Ta$_{2}$Ir$_{2}$AlSb (I$\bar{4}$2d) / r2SCAN (remark: doubtful) / CBM effective mass 0.29 mₑ
Y$_{4}$Ag$_{4}$TeSe$_{7}$ (P3m1) / PBEsol / CBM effective mass 0.34 mₑ
SiGeC$_{4}$N$_{8}$ (P$\bar{4}$3m) / TPSS / CBM effective mass 1.10 mₑ
LaMoN3 (P21/m) / HSE06 / CBM effective mass 0.93 mₑ
InAl$_{4}$P$_{4}$Sb (Imm2) / r2SCAN / CBM effective mass 0.38 mₑ
Rb4AuBr2Cl (P2/m) / r2SCAN (remark: doubtful) / CBM effective mass 0.91 mₑ
HfTeSe$_{4}$ (C2/m) / r2SCAN+D3(BJ) / CBM effective mass 0.15 mₑ
NaCaClBr$_{2}$ (Cmcm) / SCAN+rVV10 / CBM effective mass 0.36 mₑ
SeS$_{3}$ (P1) / r2SCAN+D3(BJ) / CBM effective mass 0.39 mₑ
antiperovskite Sr$_{3}$GeO (Pnma) / PBEsol / CBM effective mass 0.12 mₑ
MoO$_{2}$Cl$_{2}$ (Cc), 2D slab, 1 layer / r2SCAN+rVV10 / CBM effective mass 0.99 mₑ
Ag$_{4}$Hg$_{2}$SiGeS$_{6}$Te$_{2}$ (Pm) / r2SCAN / CBM effective mass 0.13 mₑ